Within rev-vdW-DF2, the band of the Mo-F stretch of F bonded to Mo (mixed with the Al-F stretch of F bonded to Al and Mo; one mode per cell) at the reacting site after the step MoF6 → MoF5* + F* on pristine Al(111) (cell covering 1.1 square nanometres) (remark: such values missed their lab check in r2SCAN+rVV10; the product may have lower forms) is found to have a harmonic wavenumber of 611 cm⁻¹.
An ordered monolayer of C6H6O (R-OH → RO* + H*, R = phenyl, H* on a surface anion) on bare tetragonal SrTiO3(001), SrO-ended (surface density 4.95 molecules per nm², 3 in each cell) was studied in rev-vdW-DF2 (remark: not checked against measurements), where its energy of reaction per attached molecule starting from the unfunctionalised substrate and the gas (negative if downhill) equals -1.64 eV and its areal reaction energy ΔE/A (uncoated surface and gas as reference, ΔE < 0 favorable) equals -8.1 eV/nm².
La$_{Zr}$–F$_{O}$ in zircon-type ZrSiO$_4$ (q = 0) was studied in r2SCAN, where its mean Bader charge per atom for 2 O atoms lying 3.4 Å from the defect center equals -1.50 e and its mean Bader charge per atom for 3 O atoms lying 3.5 Å from the defect center equals -1.49 e.
Within RPBE, a single Mg adatom on bare β-Mo2N(001) (remark: the same calculation in r2SCAN+rVV10 missed its lab check on barriers) is found to have an adatom migration barrier for hopping in the most favorable direction of 0.319 eV.